First-principles data

[DFT-r2SCAN] Mo3S3Br (R-3, No. 148): plasma frequency = 1.53 eV, rms Fermi velocity = 1.68 ×10⁵ m/s, resistivity times mean free path = 38.5 ×10⁻¹⁶ Ω m², lowest plasma frequency = 1.43 eV, highest plasma frequency = 1.57 eV, resistivity times mean free path along best axis = 36.8 ×10⁻¹⁶ Ω m²
[DFT-r2SCAN] LaIr5 (P6/mmm): plasma frequency = 5.11 eV, rms Fermi velocity = 3.79 ×10⁵ m/s, resistivity times mean free path = 7.87 ×10⁻¹⁶ Ω m², lowest plasma frequency = 4.57 eV, highest plasma frequency = 6.04 eV, resistivity times mean free path along best axis = 5.88 ×10⁻¹⁶ Ω m²
[DFT-r2SCAN] AlMn22C6 (Fm-3m, No. 225): plasma frequency = 0.96 eV, rms Fermi velocity = 0.75 ×10⁵ m/s, resistivity times mean free path = 45.3 ×10⁻¹⁶ Ω m²
[r²SCAN+rVV10] Ag2TlTeBr8 (P2/m, No. 10): plasma frequency = 1.81 eV, rms Fermi velocity = 5.05 ×10⁵ m/s, resistivity times mean free path = 77.6 ×10⁻¹⁶ Ω m², lowest plasma frequency = 0.17 eV, highest plasma frequency = 3.08 eV, resistivity times mean free path along best axis = 26.8 ×10⁻¹⁶ Ω m²
[DFT-r2SCAN] Co5Mn2Ti (I4/mmm, No. 139): plasma frequency = 3.22 eV, rms Fermi velocity = 2.66 ×10⁵ m/s, resistivity times mean free path = 15.3 ×10⁻¹⁶ Ω m², lowest plasma frequency = 2.07 eV, highest plasma frequency = 3.66 eV, resistivity times mean free path along best axis = 11.8 ×10⁻¹⁶ Ω m²
[DFT-r2SCAN] Al8MoSc3 (R3m, No. 160): plasma frequency = 1.91 eV, rms Fermi velocity = 2.30 ×10⁵ m/s, resistivity times mean free path = 32.3 ×10⁻¹⁶ Ω m², lowest plasma frequency = 1.09 eV, highest plasma frequency = 2.21 eV, resistivity times mean free path along best axis = 24.3 ×10⁻¹⁶ Ω m²
[DFT-r2SCAN] PdCoMg4La2 (Amm2, No. 38): plasma frequency = 2.59 eV, rms Fermi velocity = 3.45 ×10⁵ m/s, resistivity times mean free path = 28.3 ×10⁻¹⁶ Ω m², lowest plasma frequency = 1.76 eV, highest plasma frequency = 3.31 eV, resistivity times mean free path along best axis = 19.1 ×10⁻¹⁶ Ω m²
[DFT-r2SCAN] Ca2PtAl3 (P63/mmc): plasma frequency = 3.50 eV, rms Fermi velocity = 4.88 ×10⁵ m/s, resistivity times mean free path = 21.1 ×10⁻¹⁶ Ω m², lowest plasma frequency = 3.08 eV, highest plasma frequency = 3.69 eV, resistivity times mean free path along best axis = 20.6 ×10⁻¹⁶ Ω m²
[DFT-r2SCAN] Zn4RuNb (F-43m, No. 216): plasma frequency = 2.80 eV, rms Fermi velocity = 2.97 ×10⁵ m/s, resistivity times mean free path = 18.9 ×10⁻¹⁶ Ω m²
[DFT-r2SCAN] Pd6Ba2SiAs (R-3m, No. 166): plasma frequency = 3.02 eV, rms Fermi velocity = 4.25 ×10⁵ m/s, resistivity times mean free path = 25.0 ×10⁻¹⁶ Ω m², lowest plasma frequency = 2.48 eV, highest plasma frequency = 3.26 eV, resistivity times mean free path along best axis = 22.5 ×10⁻¹⁶ Ω m²
[DFT-r2SCAN] AlIr2LaB (Cmcm, No. 63): plasma frequency = 3.59 eV, rms Fermi velocity = 4.09 ×10⁵ m/s, resistivity times mean free path = 16.6 ×10⁻¹⁶ Ω m², lowest plasma frequency = 2.42 eV, highest plasma frequency = 4.30 eV, resistivity times mean free path along best axis = 11.7 ×10⁻¹⁶ Ω m²
[DFT-r2SCAN] InMn4Nb (F-43m, No. 216): plasma frequency = 2.27 eV, rms Fermi velocity = 1.79 ×10⁵ m/s, resistivity times mean free path = 18.8 ×10⁻¹⁶ Ω m²
[r²SCAN+rVV10] Pd5Te8Se2 (Cm): plasma frequency = 4.41 eV, rms Fermi velocity = 6.31 ×10⁵ m/s, resistivity times mean free path = 17.3 ×10⁻¹⁶ Ω m², lowest plasma frequency = 4.03 eV, highest plasma frequency = 4.75 eV, resistivity times mean free path along best axis = 15.6 ×10⁻¹⁶ Ω m²
[DFT-r2SCAN] Sc2ZrIr (Cmcm): plasma frequency = 2.89 eV, rms Fermi velocity = 2.83 ×10⁵ m/s, resistivity times mean free path = 17.5 ×10⁻¹⁶ Ω m², lowest plasma frequency = 1.83 eV, highest plasma frequency = 4.02 eV, resistivity times mean free path along best axis = 9.32 ×10⁻¹⁶ Ω m²
[DFT-r2SCAN] Cu6Pd5Mn (Immm, No. 71): plasma frequency = 5.10 eV, rms Fermi velocity = 6.84 ×10⁵ m/s, resistivity times mean free path = 13.6 ×10⁻¹⁶ Ω m², lowest plasma frequency = 4.96 eV, highest plasma frequency = 5.20 eV, resistivity times mean free path along best axis = 13.0 ×10⁻¹⁶ Ω m²
[DFT-r2SCAN] Al3AgLa (I-4m2, No. 119): plasma frequency = 4.04 eV, rms Fermi velocity = 6.74 ×10⁵ m/s, resistivity times mean free path = 21.7 ×10⁻¹⁶ Ω m², lowest plasma frequency = 3.32 eV, highest plasma frequency = 4.35 eV, resistivity times mean free path along best axis = 20.3 ×10⁻¹⁶ Ω m²